The neutral Mg_Al defect (site 2 of 4) in Mg3LaAl8 (space group P3) (36-atom cell, from the pure elements) was studied in LDA+SOC (remark: doubtful: it includes the strain energy of another functional's geometry), where its energy of formation equals 0.32 eV.
Within optPBE-vdW, the neutral V_In defect (site 5 of 5) in In5GaAs3Sb3 (space group P3m1) (36-atom cell, from the pure elements) (remark: doubtful: it includes the strain energy of another functional's geometry) is found to have an energy of formation of 1.23 eV.
The neutral V_Se defect (site 4 of 4) in Ta2NbMoSe8 (space group Imm2) (24-atom cell, from the pure elements) was studied in r²SCAN+rVV10, where its energy of formation equals 2.98 eV.
The neutral V_Ta defect in Ti3Ta2Ge3 (space group P6_3/mcm) (32-atom cell, from the pure elements) was studied in PET-OMat-S (machine-learned potential), where its energy of formation equals 1.38 eV.
The neutral B_i defect in Y2CuCo3Ge4 (space group P-4m2) (30-atom cell, from the pure elements) was studied in GGA-PBEsol, where its energy of formation equals 1.21 eV.
The neutral Se_i defect in ordered PbS0.625Se0.375 (space group Pmm2) (32-atom cell, from the pure elements) was studied in MS2 (remark: doubtful: it includes the strain energy of another functional's geometry), where its energy of formation equals 1.42 eV.
The neutral V_Zn defect (next to 4 S) in ordered Cd0.5Zn0.5S0.75Se0.25 (space group P2) (32-atom cell, from the pure elements) was studied in r²SCAN (remark: doubtful), where its energy of formation equals 4.32 eV.
A neutral Al vacancy in ScGaAlN3 (space group P63mc) (36-atom cell, from the pure elements) was studied in HSE (remark: doubtful: it includes the strain energy of another functional's geometry), where its energy of formation equals 8.57 eV.
The neutral V_K defect in CsK2Au3Sb2 (space group R-3m) (32-atom cell, from the pure elements) was studied in DFT-LDA (remark: doubtful: it includes the strain energy of another functional's geometry), where its energy of formation equals 2.07 eV.
Within r²SCAN, the neutral Sr_Ca defect (site 2 of 2) in SrCa2YSe4 (space group P2/m) (32-atom cell, from the pure elements) is found to have an energy of formation of 0.15 eV.
Within DFT-LDA, the neutral V_Nb defect in LaNb2Al4 (space group I4/mmm) (28-atom cell, from the pure elements) (remark: doubtful: it includes the strain energy of another functional's geometry) is found to have an energy of formation of 2.40 eV.
The neutral V_N defect (1-fold site) in PbN2S2 (space group P2_12_12_1) (40-atom cell, from the pure elements) was studied in HSE (remark: doubtful: it includes the strain energy of another functional's geometry), where its energy of formation equals -0.19 eV.